Computed values

We ran a collision-limit estimate on CCSD(T)//PBE0-D3(BJ) on the gas-phase reaction LaCp2(OSiMe3) → LaCp2 + OSiMe3 (remark: not checked against measurements; a large T1 diagnostic) and found that its upper limit of log10 k∞ (k∞ in s⁻¹) at 200 °C is -42.2, its upper limit of log10 k∞ (k∞ in s⁻¹) at 300 °C is -31.4 and its upper limit of log10 k∞ (k∞ in s⁻¹) at 400 °C is -23.8. We ran a collision-limit estimate on CCSD(T)//PBE0-D3(BJ) on the gas-phase reaction Si(OMe)3(OAc) → Si(OMe)3 + OAc (remark: not checked against measurements; the program warned about an electronic state) and found that its upper limit of log10 k∞ (k∞ in s⁻¹) at 200 °C is -39.3, its upper limit of log10 k∞ (k∞ in s⁻¹) at 300 °C is -29.1 and its upper limit of log10 k∞ (k∞ in s⁻¹) at 400 °C is -21.8. We ran a collision-limit estimate on PBE0-D3(BJ) on the gas-phase reaction W(CO)5(NCMe) → W(CO)4(NCMe) + CO (NCMe: acetonitrile) (remark: not checked against measurements) and found that its upper limit of log10 k∞ (k∞ in s⁻¹) at 200 °C is -2.0, its upper limit of log10 k∞ (k∞ in s⁻¹) at 300 °C is 1.6 and its upper limit of log10 k∞ (k∞ in s⁻¹) at 400 °C is 4.1. When the gas-phase reaction SiF3(OAc) → SiF3 + OAc is calculated with a collision-limit estimate on CCSD(T)//PBE0-D3(BJ) (remark: not checked against measurements; the program warned about an electronic state), the upper limit of log10 k∞ (k∞ in s⁻¹) at 200 °C is -39.2, the upper limit of log10 k∞ (k∞ in s⁻¹) at 300 °C is -29.0 and the upper limit of log10 k∞ (k∞ in s⁻¹) at 400 °C is -21.9. When the gas-phase reaction YCp2Br → YCp2 + Br is calculated with a collision-limit estimate on ωB97M(2)//PBE0-D3(BJ) (remark: not checked against measurements), the upper limit of log10 k∞ (k∞ in s⁻¹) at 200 °C is -35.6, the upper limit of log10 k∞ (k∞ in s⁻¹) at 300 °C is -26.5 and the upper limit of log10 k∞ (k∞ in s⁻¹) at 400 °C is -20.1. We ran a collision-limit estimate on CCSD(T)//PBE0-D3(BJ) on the gas-phase reaction HfCpCl3 → HfCl3 + Cp (remark: not checked against measurements) and found that its upper limit of log10 k∞ (k∞ in s⁻¹) at 200 °C is -28.7, its upper limit of log10 k∞ (k∞ in s⁻¹) at 300 °C is -20.3 and its upper limit of log10 k∞ (k∞ in s⁻¹) at 400 °C is -14.5. When the gas-phase reaction GaMe2(CF3) → GaMe(CF3) + Me is calculated with a collision-limit estimate on r2SCAN-D4//PBE0-D3(BJ) (remark: not checked against measurements), the upper limit of log10 k∞ (k∞ in s⁻¹) at 200 °C is -14.6, the upper limit of log10 k∞ (k∞ in s⁻¹) at 300 °C is -8.9 and the upper limit of log10 k∞ (k∞ in s⁻¹) at 400 °C is -4.9. When the gas-phase reaction GeMe3(OAc) → GeMe3 + OAc is calculated with a collision-limit estimate on CCSD(T)//PBE0-D3(BJ) (remark: not checked against measurements; the program warned about an electronic state), the upper limit of log10 k∞ (k∞ in s⁻¹) at 200 °C is -29.2, the upper limit of log10 k∞ (k∞ in s⁻¹) at 300 °C is -20.8 and the upper limit of log10 k∞ (k∞ in s⁻¹) at 400 °C is -14.8. When the gas-phase reaction Cr(CO)5(NMe3) → Cr(CO)4(NMe3) + CO is calculated with a collision-limit estimate on ωB97M(2)//PBE0-D3(BJ) (remark: not checked against measurements), the upper limit of log10 k∞ (k∞ in s⁻¹) at 200 °C is 1.4, the upper limit of log10 k∞ (k∞ in s⁻¹) at 300 °C is 4.3 and the upper limit of log10 k∞ (k∞ in s⁻¹) at 400 °C is 6.3. When the gas-phase reaction Lu(OMe)3 → Lu(OMe)2 + OMe is calculated with a collision-limit estimate on CCSD(T)//PBE0-D3(BJ) (remark: not checked against measurements), the upper limit of log10 k∞ (k∞ in s⁻¹) at 200 °C is -30.7, the upper limit of log10 k∞ (k∞ in s⁻¹) at 300 °C is -22.1 and the upper limit of log10 k∞ (k∞ in s⁻¹) at 400 °C is -16.0. When the gas-phase reaction [ZnMeCl]2 → 2 ZnMeCl is calculated with a collision-limit estimate on CCSD(T)//PBE0-D3(BJ) (remark: not checked against measurements), the upper limit of log10 k∞ (k∞ in s⁻¹) at 200 °C is 9.0, the upper limit of log10 k∞ (k∞ in s⁻¹) at 300 °C is 10.4 and the upper limit of log10 k∞ (k∞ in s⁻¹) at 400 °C is 11.3. When the gas-phase reaction Ti(OH)(OMe)3 → Ti(OMe)3 + OH is calculated with a collision-limit estimate on PBE0-D3(BJ) (remark: not checked against measurements), the upper limit of log10 k∞ (k∞ in s⁻¹) at 200 °C is -28.8, the upper limit of log10 k∞ (k∞ in s⁻¹) at 300 °C is -20.6 and the upper limit of log10 k∞ (k∞ in s⁻¹) at 400 °C is -14.9.